| compound | space group | case | theory | result |
|---|---|---|---|---|
| Ca2Sc3RuSn2 | P4/mmm, #123 | interstitial N | r²SCAN | interstitial nitrogen binding energy 4.31 eV; ΔV_rel(N_i) -2.2 Å^3; net cell magnetic moment change ΔM for one added N atom 0.99 μB |
| Li11CuMo6O24 | P1, #1 | (10-1)-oriented surface | r²SCAN | surface formation energy 0.44 J/m2 |
| Rb2NaCa4CuI12 | C2/m, #12 | - | r2SCAN+rVV10 | calculated E_g 2.79 eV |
| NaLiZnSnS4 | I-4, #82 | - | r2SCAN+rVV10 | compression modulus 45 GPa |